{"formula": "the gas-phase dissociation Co(CO)3(NO) → Co(CO)3 + NO", "xc": "CCSD(T)//ωB97X-D3(BJ)", "remark": "not checked against measurements; some of this molecule's thresholds have a large triples correction; spin-contaminated", "bond dissociation energy (BDE) at 0 K [eV]": 2.27}
{"formula": "a-Ga-Zn-O (cation ratio Ga:Zn = 1:5)", "case": "O atom (bonded to 4 Zn; 3.05 Å from the defect) at an O vacancy with one H 2.5 Å away (charge -1; as H on metal; the missing O was bonded to 1 Ga and 3 Zn; the metals nearest to the vacant site are Ga at 1.6 Å, Zn at 1.6 Å, Zn at 1.7 Å, Zn at 2.5 Å and Ga at 3.2 Å)", "xc": "HSE06 on r²SCAN geometries", "remark": "such values missed their lab check; a learned potential made the glass; metals trap two of the electrons, and in HSE06 such forms are almost never as stable as charge +1", "C_Q(¹⁷O) [MHz]": -1.49}
{"formula": "zirconium nitride ZrN", "sg": "No. 225", "case": "Be diffusion by exchange with a vacancy, substituting for Zr, as a complex with a vacant Zr site", "xc": "DFT-r2SCAN", "remark": "this method missed its lab check", "extrinsic diffusion activation energy (fixed vacancy concentration) [eV]": 2.87}
{"formula": "hydroxylated wurtzite ZnO(10-10) with 3.0 terminal OH, 3.0 bridging OH and 3.0 H2O per nm²", "case": "reaction O-H* + SiH2Cl2 → O-SiH2Cl* + HCl (first ligand exchange), periodic surface cell, 1.34 nm²", "xc": "HSE06-D3(BJ)//r²SCAN+rVV10", "remark": "r2SCAN+rVV10 missed its lab check on barriers; a higher saddle may lie on the way", "activation energy with respect to the adsorbed reactant [eV]": 0.87, "E_TS relative to separated reactants [eV]": -0.25, "barrier for the back reaction out of an intermediate [eV]": 1.09, "energetic span δE, max(E_j − E_i) with state j after state i, desorption included [eV]": 0.89}
{"formula": "intermetallic NiAl", "sg": "No. 221", "case": "random distribution of Pt on the Ni sublattice, concentration 12% on the nickel sublattice, 6.1 per 100 sites overall", "xc": "DFT-PBEsol", "mass per unit volume [g/cm^3]": 7.05, "(V − V_perfect)/V_perfect at equal number of lattice sites (uncertainty ≥ 0.5 pp) [%]": 3.4}
{"formula": "amorphous InGaZnO_x (In/Ga/Zn molar ratio 2/3/1)", "case": "In atom (bonded to 6 O; 2.64 Å from the defect) at interstitial H (charge +1; as a hydroxyl; nearest metals Ga at 2.5 Å, In at 2.6 Å, Ga at 2.7 Å, In at 2.9 Å and Ga at 2.9 Å)", "xc": "HSE06 on r²SCAN geometries", "remark": "such values missed their lab check, which had only other elements; a learned potential made the glass; the sign means little, as η is near 1", "nuclear quadrupole interaction constant C_Q(¹¹⁵In) [MHz]": -363}
{"formula": "amorphous InGaZnO_x (In/Ga/Zn molar ratio 3/2/1)", "case": "O atom (bonded to 2 In and 1 Ga; 3.05 Å from the defect) at an O vacancy (charge +2; the missing O was bonded to 1 In and 2 Ga; nearest metals In at 2.3 Å, Ga at 2.3 Å, Ga at 2.4 Å, In at 2.9 Å and In at 3.4 Å)", "xc": "DFT-r2SCAN", "remark": "such values missed their lab check; a learned potential made the glass; includes a lasting rearrangement of the glass", "C_Q(¹⁷O) [MHz]": 6.34, "asymmetry parameter η of the electric field gradient tensor": 0.60}
{"formula": "a-In-Ga-O (cation ratio In:Ga = 1:1)", "case": "O atom (neighbours Ga at 1.88 Å (which has 4 O), Ga at 1.93 Å (4 O), Ga at 1.95 Å (4 O); 2.36 Å from the defect) at an O vacancy holding one H (charge +1; as H on metal; the missing O was bonded to 2 In and 2 Ga; nearest metals Ga at 2.1 Å, In at 2.2 Å, Ga at 2.4 Å, In at 2.9 Å and In at 3.4 Å)", "xc": "LAK on r²SCAN geometries", "remark": "such values missed their lab check; a learned potential made the glass; the structure isn't a minimum in HSE06", "C_Q(¹⁷O) [MHz]": 6.25, "asymmetry parameter η of the electric field gradient tensor": 0.27}
{"formula": "proton dissociation step [Co(C3H4N2)2(H2O)4]^2+ <=> [Co(C3H4N2)2(OH)(H2O)3]^+ + H^+ in water", "case": "ligand, in any protonation state: pyrazole", "xc": "r²SCAN-D4/SMD//B3LYP-D4 with 12 explicit outer waters", "remark": "the same calculation in ωB97M-V/SMD missed its lab check; the method's mean absolute error on like measurements is 2.6 log units", "dissociation constant (pKa, 25 °C)": 7.3}
{"formula": "baddeleyite (ZrO2)", "case": "Nb–F defect pair (Nb_Zr–F_i), charge +1, spin 1/2, about C1 symmetry, nucleus: Zr with 7 O at 2.07 to 2.26 Å, 2.2 Å from the atom with the most spin", "xc": "DD-PBE0 on HSE06 geometries", "remark": "a lower, rearranged state exists; the isotropic part lacks core polarization", "anisotropic component (A∥ − A_iso)/2 of the ⁹¹Zr hyperfine tensor [MHz]": 0.54}
{"formula": "a-In-Zn-O (cation ratio In:Zn = 2:1)", "case": "In atom (bonded to 5 O; 3.73 Å from the defect) at interstitial H (charge +1; as a hydroxyl; nearest metals Zn at 2.4 Å, Zn at 2.5 Å, In at 2.6 Å, Zn at 2.6 Å and Zn at 3.0 Å)", "xc": "DFT-r2SCAN", "remark": "not checked against measurements; a learned potential made the glass; without the cell's charged background, about 0.2 eV higher per unit of positive charge; with the core hole its sign may differ", "ΔE_B(In 1s, initial state) with respect to the pristine-film In average [eV]": 0.54, "initial-state contribution to the In 1s binding energy shift, referenced to the same atom with no defect present [eV]": 0.12}
{"formula": "Si(100)-(2×1)-H phase with all dimers doubly occupied as H–Si–Si–H", "case": "loss peak (mostly the Si-H stretch of SiH bonded to three Si) in the infrared difference spectrum (after less before, reacting groups only, field normal to the surface, 20 cm-1 line width) of the step Si-H* + Hf(NEt2)4 → Si-Hf(NEt2)3* + HNEt2, supercell cross-section 1.2 nm²", "xc": "r²SCAN+rVV10", "remark": "not checked against measurements; the product may have lower forms", "integrated IR intensity of a single line as high as the loss peak, per cell [km/mol]": 52}
{"formula": "a-In-Zn-O (cation ratio In:Zn = 5:1)", "case": "O atom (bonded to 3 In; 3.31 Å from the defect) at an O vacancy (charge 0; the missing O was bonded to 3 In; nearest metals In at 1.6 Å, In at 1.9 Å, In at 2.1 Å, In at 3.6 Å and In at 3.6 Å)", "xc": "DFT-r2SCAN", "remark": "not checked against measurements; a learned potential made the glass; with the core hole its sign may differ", "ΔE_B(O 1s, initial state) with respect to the pristine-film O average [eV]": -0.29, "initial-state contribution to the O 1s binding energy shift, referenced to the same atom with no defect present [eV]": -0.17}
{"formula": "amorphous InGaZnO_x (In/Ga/Zn molar ratio 2/1/1)", "case": "O atom (of those within 4 Å) whose 1s level changes most at interstitial H (charge -1)", "xc": "r²SCAN ΔSCF", "remark": "not checked against measurements; a learned potential made the glass; some sites aren't minima in HSE06; some sites include a lasting rearrangement of the glass; most sites probably have a lower form", "1σ of the O 1s CLS (N = 32 sites) [eV]": 0.39}
{"formula": "Ge+Sn co-substituted ZrO2 with the tetragonal P42/nmc structure (cation-site fractions: 6.25% Ge, 6.25% Sn)", "case": "zero pressure, one Zr28Ge2Sn2O64 SQS", "xc": "r²SCAN+rVV10", "mean atomic charge of Ge from Bader analysis [e]": 2.50, "mean atomic charge of Zr from Bader analysis [e]": 2.70, "mean atomic charge of Sn from Bader analysis [e]": 2.60, "mean atomic charge of O from Bader analysis [e]": -1.34}
{"formula": "hydroxylated (101) face of α-cristobalite SiO2 with 4.9 OH nm⁻² present as single silanols", "case": "band of the Si-O stretch of O bonded to Mg and Si (one mode per cell) at the reacting site after the step O-SiMe3* + MgCp2 → O-Mg(C5H5)* + Si(C5H5)Me3 (earlier: SiMe3(NMe2) binds at O-H and loses NMe2 as HNMe2), supercell cross-section 1.6 nm²", "xc": "rev-vdW-DF2", "remark": "not checked against measurements; the product may have lower forms", "IR intensity per cell with the field normal to the surface [km/mol]": 150}
{"formula": "gaseous ZrHF2", "case": "name: difluorohydridozirconium", "xc": "binary-encounter-Bethe (BEB) theory on G0W0 levels//ωB97X-D3(BJ)", "remark": "not checked against measurements", "electron-impact TICS at 8 eV [Å²]": 0.00360, "electron-impact TICS at 10 eV [Å²]": 0.247, "electron-impact TICS at 12 eV [Å²]": 0.602, "electron-impact TICS at 15 eV [Å²]": 1.27, "electron-impact TICS at 20 eV [Å²]": 2.82, "electron-impact TICS at 30 eV [Å²]": 4.89}
{"formula": "β-Ga2O3", "case": "Ga-site Na, Ga site type: 6 × O at mean 2.00 Å, spin polarization 1 μB at q = +1 and 0 μB at q = 0", "xc": "DD-r²SCAN + one-dimensional multiphonon theory with HSE06 coupling", "remark": "the host also self-traps holes; from an extrapolated curve; near or past the s-wave limit, so it only shows fast capture; such values missed their lab check badly, and real capture can be far faster", "hole-capture cross section of the 0 charge state at room temperature, direct multiphonon process [cm²]": 8.2e-15}
{"formula": "initially bare Mo(110), then modified (added F: 10.7 per nm²)", "case": "recoil ejection of F from the surface, kick along the outward normal to the F atom, which has 2 F-Mo bonds to the surface and is outermost, 0.84 nm² cell at 0 K, one trajectory after a recoil of 5.576 eV", "xc": "r²SCAN molecular dynamics", "attractive force drawing F back to the surface after 7.44 fs [eV/Å]": 3.31, "attractive force drawing F back to the surface after 16.38 fs [eV/Å]": 2.69, "attractive force drawing F back to the surface after 25.77 fs [eV/Å]": 1.81, "attractive force drawing F back to the surface after 40.13 fs [eV/Å]": 0.81, "attractive force drawing F back to the surface after 57.38 fs [eV/Å]": 0.20}
{"formula": "hexagonal La2O3", "sg": "P-3m1", "case": "Y on La's site next to Y on La's site, charge 0", "xc": "DFT-r2SCAN", "remark": "such values missed their lab check, which had only other elements", "initial-state La 3d core-level binding-energy shift relative to the perfect crystal, averaged over 2 atoms 3.3 Å from the defect center [eV]": -0.02, "initial-state La 3d core-level binding-energy shift relative to the perfect crystal, averaged over 2 atoms 4.3 Å from the defect center [eV]": 0.08, "initial-state La 3d core-level binding-energy shift relative to the perfect crystal, averaged over 2 atoms 4.7 Å from the defect center [eV]": -0.08, "initial-state La 3d core-level binding-energy shift relative to the perfect crystal, averaged over 2 atoms 5.9 Å from the defect center [eV]": 0.09}
{"formula": "(001)-oriented anatase TiO2 after surface hydroxylation (4.7 × 10¹⁴ terminal OH groups/cm²)", "case": "surface Ti atom (bonded to 5 O, and to N of the adsorbate; 1.6 Å below the adsorbate-free surface's top heavy atom) beside intact adsorbed 1,2,4-triazole, surface concentration Γ = 0.78 nm⁻²", "xc": "HSE06 ΔSCF on r²SCAN+rVV10 geometries", "remark": "the real surface's full reconstruction is left out; its calibration, in a metal, may not carry over; less sure for a transition metal in a compound", "Ti 2p3/2 binding energy (referenced to the vacuum level of the adsorbate-free surface, calibrated to one measured line) [eV]": 463.84}
{"formula": "rutile GeO2", "sg": "P42/mnm", "case": "Nb on Ge's site", "xc": "DD-RSH-CAM", "remark": "this method missed its lab check on levels", "E_ZPL (hole capture, initial charge 0) [eV]": 3.71, "Franck–Condon shift for hole capture at charge 0 [eV]": 0.91, "mean phonon energy E_ph for capture of a hole by the 0 charge state [meV]": 91, "lower bound on the HR factor for hole capture at charge 0": 10.0, "ΔE_b (classical, nonradiative hole capture, q = 0) [eV]": 2.15, "PL peak position for radiative hole capture by the 0 charge state [eV]": 2.80}
{"formula": "amorphous InGaZnO_x (In/Ga/Zn molar ratio 5/1/3)", "case": "O atom (bonded to 4 In at 2.14 to 2.29 Å), non-defective cell, melt-quench realization 5", "xc": "HSE06 on r²SCAN geometries", "remark": "such values missed their lab check; a learned potential made the glass; the sign means little, as η is near 1", "C_Q(¹⁷O) [MHz]": 3.97}
{"formula": "β-phase Si3N4(10-10) with 4.5 nm⁻² NH2 and 4.5 nm⁻² NH, with 1.5 nm⁻² NH2 exchanged for Cl", "case": "reaction NH2(surface) + 1/2 Cl2(g) → Cl(surface) + 1/2 N2(g) + H2(g), 1.32 nm^2 surface supercell", "xc": "r²SCAN+rVV10", "remark": "not checked against measurements", "average reaction energy from zero to this coverage [eV]": -0.27}